Simulation summary

With DFT-HSE06, we obtain for a pair made of Ga incorporated on the Si sublattice and the O interstitial (Ga_Si–O_i) in 4H-SiC (4H polytype, charge 0, spin 1/2, on the quasi-cubic site of Si, about Cs symmetry, nucleus: Si with 1 O at 1.65 Å and 3 C at 1.84 to 1.85 Å, 2.63 Å from the atom with the most spin) (remark: the isotropic part lacks core polarization) a ²⁹Si isotropic hyperfine coupling constant of -56.5 MHz and an axial component b of the ²⁹Si hyperfine tensor (A∥ = a + 2b) of -4.08 MHz.